rSCAN gives Ga2Al3P3As2 in Imm2 (on the lattice of Ga2Al3P3Sb2) a theoretical minimum vertical band gap of 1.687 eV.

HSE06 gives tetragonal ordered Ga0.4Al0.6P in I-4m2 a theoretical minimum vertical band gap of 2.305 eV.

optB86b-vdW predicts that rhombohedral Pb4CdSTe4 in R-3m (+3% [1-100] uniaxial strain) has a theoretical minimum vertical band gap of 0.661 eV.

DD-RSH-CAM predicts that trigonal Sr2CdO3 in P-3m1 has a theoretical minimum vertical band gap of 4.795 eV.

QSGW gives tetragonal Al3P2Sb in I-4m2 a theoretical minimum vertical band gap of 2.233 eV.

DSH predicts that KInO2 in P63/mmc (+2% biaxial strain in the (11-20) plane) has a theoretical minimum vertical band gap of 5.044 eV.

HSE06 gives rhombohedral Ge2Sb2S2Te3 in R3m a theoretical minimum vertical band gap of 0.765 eV.

PBE0-1/3 gives tetragonal SiS2 ((001) plane strained biaxially by +1.6%, remaining dimensions unchanged) a theoretical minimum vertical band gap of 5.830 eV, an E_strained − E_unstrained of 1.599 meV atom⁻¹ and a half-trace of the in-plane stress tensor (compression negative) of 0.857 GPa.